First-principles data

| compound | space group | system | theory | remark | result |
|---|---|---|---|---|---|
| hexagonal lanthanum oxide | - | O-Zr pair (O_i–Zr_La), defect charge +1, O site with CN = 6, C1 point symmetry | RPBE at r2SCAN's lattice | - | O–O bond length at the defect 1.472 Å |
| adsorbed Au monomer on Pt(111) stretched biaxially by 1.5% | - | - | RPBE | the same calculation in r2SCAN+rVV10 missed its lab check on metal adatoms; the program warned about an electronic state | adsorption energy referenced to the isolated gas-phase atom (negative if bound) -2.425 eV |
| titanium disilicide | Fddd, No. 70 | substitutional Re impurity at the Ti site (ReTi) | optB86b-vdW on r2SCAN geometries | not checked against measurements | heat of solution of rhenium (references: bulk Re and bulk Ti) 0.55 eV |
| HBr adsorbed on β-Si3N4(10-10) with 4.5 NH2 and 4.5 NH per nm² | - | coverage 0.76 per nm², intact | HSE06-D3//r2SCAN+rVV10 | not checked against measurements; at best metastable, as a reacted form is lower in r2SCAN+rVV10 | adsorption energy, negative when adsorption is favourable -0.35 eV |
| H-covered AlN(0001)-2×2 with N adatoms | - | reaction CH3(g) + H* → CH4(g) (abstraction by a radical) at a surface N adatom, 1.00 nm² cell | RPBE//r2SCAN+rVV10 | r2SCAN+rVV10 missed its lab check on barriers; a higher saddle may lie on the way; an electron probably moves on adsorption; the barrier may be largely the molecule's release from another site; the surface has already gained unpaired spins | activation energy with respect to the adsorbed reactant 0.73 eV |
| gallium nitride | - | vacancy-Ca pair (VGa–CaGa), total spin moment of 1 μB in the -1 charge state and 2 μB in the -2 charge state, with a metastable structure in the -2 charge state | DD-r2SCAN | one charge is never the lowest (negative U); the pair isn't bound at some charges | total mass-weighted distortion ΔQ (-1/-2) 3.24 amu^½ Å; maximum atomic displacement between charge states -1 and -2 0.32 Å |
| indium gallium zinc oxide | R3m, No. 160 | substitutional Sn impurity at the In site (SnIn), ordered host, defect in charge state +1 | r2SCAN + T-matrix | not checked against measurements; the defect's scattering is probably a little low; a charged defect's resonance can depend on the cell's size; the real, disordered material conducts heat much less well | lowest phonon scattering resonance frequency (sharp or broad) from phase-shift analysis 3.1 THz |
| an O vacancy with added 2 H near the interface of orthorhombic Hf0.5Zr0.5O2(100) on amorphous Al2O3 | - | 0.0 Å into the amorphous Al2O3 from interface 1 | r2SCAN meta-GGA | one site in one model; a metastable level in HSE06; the glass itself may hold the carrier; the passivant doesn't stay bonded at the defect; its depth differs with its charge; the same calculation in HSE06 missed its lab check | ε(+3/+2) − E_VBM (orthorhombic Hf0.5Zr0.5O2) 0.55 eV |
| SiC | F-43m | in shear on (110) along [1-10], other stresses relaxed | r2SCAN meta-GGA | - | stored elastic energy under 1.4% shear deformation 0.9 meV atom⁻¹; stored elastic energy under 3.5% shear deformation 5.5 meV atom⁻¹; stored elastic energy under 7% shear deformation 22.0 meV atom⁻¹; stored elastic energy under 10.5% shear deformation 49.2 meV atom⁻¹; stored elastic energy under 14% shear deformation 86.6 meV atom⁻¹; stored elastic energy under 17.5% shear deformation 133.7 meV atom⁻¹ |
| ZrO2(-111) (monoclinic, clean surface) | - | F atom (bonded to Zr of the surface) of reacted hexafluorobutadiene (split into C4F4 (on O and Zr) and 2 × F (on Zr)), adsorbate coverage of 0.75 per nm² | PBEsol ΔSCF on r2SCAN+rVV10 geometries | not checked against measurements; other products may be lower | F 1s BE shift from gas-phase C4F6 F bonded to C with a 1.31 Å F–C bond -5.91 eV |
| wurtzite Al0.67Sc0.33N(0001) capacitor with short-circuited Mo(110) electrodes | - | 8 cation planes thick, ordered alloy with zigzag chains of the rarer cation, bcc Mo strained to fit the film, single domain, with Y in place of all the outermost cations at its top interface, polarized toward the top interface | LDA on r2SCAN+rVV10 geometries | not checked against measurements; an interface reacted | electron barrier shift ΔΦe at the upper interface (nonstoichiometric minus stoichiometric) 0.21 eV |
| NiGe | Pnma | MnP-type structure, axes b < a < c, in shear on (101) along [010], other stresses relaxed | RPBE | - | shear force per unit deformed area at 14% shear strain 6.36 GPa |
| non-crystalline HfO2 layer over a non-crystalline Al2O3 underlayer | - | Al atom (bonded to 3 O at 1.78 to 1.83 Å and 1 Al at 2.66 Å; 1.5 Å from the defect's centre; 4.7 Å into the amorphous Al2O3 from the interface) at an O vacancy (charge 0; 5.1 Å into the amorphous Al2O3 from the interface) in a stack | r2SCAN ΔSCF on HSE06 geometries | atoms' shifts narrowly missed their lab check; one small model of the interface; the frozen core made Al's shifts 12% off in test molecules | defect-induced shift in the Al 2p binding energy of the same atom -0.97 eV |
| amorphous indium zinc oxide with an atomic In:Zn ratio of 1:3 | - | O atom (bonded to 2 In and 2 Zn; 3.28 Å from the defect) at an O vacancy with one H 4.1 Å away (charge -1; as H on metal; the missing O was bonded to 1 In and 3 Zn; the metals nearest to the vacant site are In at 1.4 Å, Zn at 1.8 Å, Zn at 2.1 Å, Zn at 2.7 Å and Zn at 3.3 Å) | r2SCAN meta-GGA | such values missed their lab check; a learned potential made the glass; it may ionize in a larger cell; metals trap two of the electrons, and in HSE06 such forms are almost never as stable as charge +1; the sign means little, as η is near 1 | oxygen-17 quadrupolar coupling C_Q 2.45 MHz; electric-field-gradient (EFG) asymmetry η 0.98 |
| Co(0001) (clean surface) | - | surface Co atom (bonded to H and 9 Co, and to O of the adsorbate; 0.1 Å above the adsorbate-free surface's top heavy atom) beside the adsorbed product of the step H2O → OH* + H* (H2O dissociates at a bond to H), adsorbate coverage of 1.19 per nm² | r2SCAN on r2SCAN+rVV10 geometries | the product may have lower forms | Bader charge on Co in the ground state 0.28 e; Bader charge on core-ionised Co, counting the hole's positive charge 0.12 e; ground-state local spin moment of Co 1.91 μ_B; Co atomic spin moment (core-hole state) 0.57 μ_B |
| bare GaAs(110) | - | Cl atom (bonded to Ga of the surface) of the adsorbed product of the step TiCl4 → TiCl3* + Cl*, coverage 0.74 per nm² | r2SCAN ΔSCF on r2SCAN+rVV10 geometries | its lab check passed, but had no case like this; the product may have lower forms | Cl 2p3/2 binding energy (referenced to the vacuum level of the adsorbate-free surface, calibrated to one measured line) 202.85 eV |
| tungsten | Im-3m, No. 229 | random substitution of tungsten by germanium, 3.0 defects per 100 lattice sites, static lattice, directionally averaged | r2SCAN + Kubo-Greenwood on PBEsol geometries | spin-orbit coupling, which is left out, would probably raise it | ρ0 30.3 uOhm cm; ρ_res/c (c = defect concentration) 10 μΩ cm per % of sites |
| hafnium oxide | Pca21, No. 29 | Y-N pair (YHf–NO), most favourable atomic arrangement for each defect charge | DD-r2SCAN | not checked against measurements | lowest eigenvalue of the elastic dipole tensor in charge state 0 (positive for lattice expansion) 5.4 eV; intermediate eigenvalue of the elastic dipole tensor in charge state 0 (positive for lattice expansion) 17.6 eV; P1 in the 0 charge state (elastic dipole principal values ordered P1 ≥ P2 ≥ P3, positive for dilatation of the crystal) 24.1 eV |
| indium phosphide | - | substitutional Os impurity at the In site (OsIn), net magnetization 0 μB (q = +1), 1 μB (q = 0) | DD-r2SCAN | such values missed their lab check | 0 K emission peak width (FWHM) for capture of a CBM electron by the +1 charge state 0.13 eV; spectral width of the emission at T = 0 K (h⁺ capture, initial q = 0) 0.13 eV |
| ZrSiO4 | I41/amd | Al on Si's site, charge +1, spin 1, about C2 symmetry, nucleus: Si with 4 O at 1.62 to 1.63 Å, 3.28 Å from the atom with the most spin, mean of 2 alike | PBEsol on HSE06 geometries | a lower, rearranged state exists; not a gapped ground state in this method | spin density integrated over the atom's Voronoi cell -0.001 electrons |
| interstitially dissolved O at the Σ5 (210)[001] symmetric tilt GB of fcc Cu | - | coverage of 1 O per 0.14 nm² of grain boundary, strained in tension perpendicular to the boundary at 0 K without Poisson contraction, 30-site bicrystal supercell with a smallest lateral dimension of 3.6 Å and boundaries separated by 12 Å | r2SCAN meta-GGA | not checked against measurements; less sure, as a step didn't converge; a rearranged structure's, as it gave way in part first, so it may depend much on the loading steps; usually a few % past an instability | ideal tensile strength (maximum normal stress) 15.4 GPa |
| amorphous In-Ga-Zn oxide (In:Ga:Zn = 2:1:2) | - | O atom (bonded to 3 In at 2.06 to 2.10 Å), defect-free, quenched sample 7 | r2SCAN with semicore states | such values missed their lab check; a learned potential made the glass | oxygen-17 quadrupolar coupling C_Q 4.72 MHz |
| O interstitial near the interfaces of a Hf0.5Zr0.5O2/SiO2/Si(001) gate stack | - | 0.1 Å into the Si from interface 4, the lower (001) face of Si against SiO2, bonded to 2 Si at charge 0, bonded to 2 Si at charge -2, Fermi level at the VBM of Si, against O2 molecules | HISS | one site in one model; the defect moves or rebonds away from this site; not converged with the cell's size; not checked against measurements | formation energy (q = -1) -2.06 eV |
| reaction Co(acac)3* → Co(acac)2* + acac* on Si-terminated CoSi2(111) precovered with 16.1 Si per nm² | - | 1.49 nm² cell, acac: acetylacetonate | rev-vdW-DF2 | this method missed its lab check on clean surfaces' barriers; the barrier may be far too high, as the path may not begin at the reactant's lowest pose; DFT didn't follow the whole path; it binds differently on the clean surface; the clean surface's value is doubtful | ΔETS relative to the clean surface (gas-phase reference for both) 0.27 eV |
| zinc-blende SiGe | - | F-Sb pair (F_i–Sb_Si), an ordered alloy, charge 0, atom: Sb with 1 F at 2.57 Å and 4 Ge at 2.59 to 2.64 Å, part of the defect | r2SCAN ΔSCF | such values missed their lab check, which had only other elements; one k-point can split like atoms by about 0.3 eV | Sb 3d core-level shift with respect to Sb_Si in the +1 charge state -0.36 eV; initial-state Sb 3d binding-energy shift with respect to the Sb_Si defect with charge +1 -0.36 eV; final-state component of the Sb 3d CLS (vs. Sb_Si with q = +1) 0.00 eV |
| ScAl | Pm-3m, No. 221 | vacancy-assisted Ru migration, Ru_Sc + V_Sc start, lowest-energy pair with Ru on the Al site, rich limits from the elemental phases or spontaneous vacancy formation, competing phases ignored | PBEsol on r2SCAN geometries | the same calculation in r2SCAN missed its lab check; the whole cell distorts, so it may depend on the cell's size; may not be converged with the cell's size; an upper bound; diffusion in real samples may be far faster | Sc-rich activation energy for diffusion via equilibrium vacancies 2.62 eV; Al-rich activation energy for diffusion via equilibrium vacancies 1.69 eV |
| gas-phase reaction MoH2Cp2 + Si(NH2)(OSiH3)3 → MoH(NH2)Cp2 + SiH(OSiH3)3 | - | second reactant: a molecular model of an amino group on oxide; surface modeled: silicon oxynitride | PW6B95-D3(BJ)//ωB97X-D3(BJ) | not checked against measurements; part of the path wasn't followed, so the barrier may be higher | enthalpy of the singlet transition state relative to the separated reactants at 298 K 167.9 kJ/mol |
| Ru(10-11) with one Ru atom 0.3 Å below the surface replaced by Mg | - | - | RPBE on rescaled rev-vdW-DF2 geometries | the same calculation in rev-vdW-DF2 missed its lab check on pure metals | substitutional energy of Mg at the Ru site (μ_Mg and μ_Ru from the pure solids) -0.65 eV; ΔE_seg (this site minus the equivalent site at 4.4 Å depth) -1.23 eV |
| one Nb adatom on free-standing monolayer 1H-MoS2 with one Mo replaced by Re | - | adsorption geometry, 81-atom sheet under periodic boundary conditions | HSE06+rVV10 on r2SCAN+rVV10 geometries | - | E_HOMO − E_vac (atom side) -4.80 eV; lowest unoccupied level relative to vacuum on the atom side -3.86 eV |
| gaseous La(OMe)3 | - | name: trimethoxolanthanum | binary-encounter-Bethe (BEB) theory on G0W0 levels//ωB97X-D3(BJ) | not checked against measurements | peak total electron-impact ionisation cross-section 21.5 Å²; electron impact energy at maximum σ_ion 78 eV |
| Ru(0001)/amorphous SiO2/Ru(0001) with an excess of 1.1 O atoms nm⁻² | - | O atom (bonded to 1 Si at 1.66 Å, 1 Al at 1.88 Å and 1 Ru at 2.20 Å; bonded to the added Al; 1.6 Å into the amorphous SiO2 from the electrode's outer plane) at Al on Ru's site (in the electrode's outer plane) in a stack | PBEsol ΔSCF on r2SCAN geometries | atoms' shifts narrowly missed their lab check; one small model of the interface | defect-induced shift in the O 1s binding energy of the same atom 0.30 eV; O 1s binding-energy shift excluding final-state screening, vs. the same atom with no defect -0.10 eV; final-state contribution to the O 1s core-level shift relative to the same atom without the defect 0.40 eV |
| substitutional Ir on the Rh site 3.3 Å below the Si-terminated (011) surface of MnP-type RhSi | - | indexed with b < a < c | RPBE on rescaled rev-vdW-DF2 geometries | the same calculation in rev-vdW-DF2 missed its lab check on pure metals | substitutional energy of Ir at the Rh site (μ_Ir and μ_Rh from the pure solids) 0.23 eV |